Calculated properties

r2SCAN+rVV10 run on anatase TiO2(001) ALD starting surface with 4.7 terminal hydroxyls (OH) per nm², reaction OH* + MeSO3H → O3SMe* + H2O (surface group's replacement), 1.28 nm² supercell finished: zero-point correction to the adsorption energy before reaction = 0.02 eV, zero-point correction to the reaction energy (from the separated reactants to the separated products) = -0.03 eV
r2SCAN+rVV10 run on hydroxylated α-Al2O3(0001), with 5.1 terminal OH and 5.1 bridging OH per nm², reaction O-H* + SiH2Cl2 → O-SiH2Cl* + HCl (first ligand exchange), 1.37 nm² cell finished: zero-point correction to the adsorption energy before reaction = 0.07 eV, zero-point correction to the reaction energy (from the separated reactants to the separated products) = -0.08 eV
r2SCAN+rVV10 run on Si(100)-(2×1), with one F on each dimer atom, etch step (*Si)CF3 + F(g) → *Si• + CF4(g) (F• breaking the last C-Si back bond, from the C side; once the site has reacted with 2 F2; C in place of the reacting Si atom), 1.18 nm² cell finished: zero-point correction to the adsorption energy before reaction = 0 eV, zero-point correction to the reaction energy (from the separated reactants to the separated products) = 0.07 eV
r2SCAN+rVV10 run on otherwise bare GaN(10-10) surface with one In in the nearest same-type top site not bonded to the site, reaction NH3(g) + CH3* → NH2* + CH4(g) (exchange with a surface group; the molecule's H atom bonds to the surface group's C atom, and the rest of the molecule stays on the surface) at a surface Ga atom, neighbouring N atom carrying H, lateral cell area 1.32 nm² finished: zero-point correction to the adsorption energy before reaction = 0.13 eV, zero-point correction to the reaction energy (from the separated reactants to the separated products) = 0.04 eV
r2SCAN+rVV10 run on α-cristobalite SiO2(101) with 4.9 single silanols per nm², reaction O-H* + FeCp2 → O-Fe(C5H5)* + CpH (first ligand exchange), 1.63 nm² cell finished: zero-point correction to the adsorption energy before reaction = 0.01 eV, zero-point correction to the reaction energy (from the separated reactants to the separated products) = -0.09 eV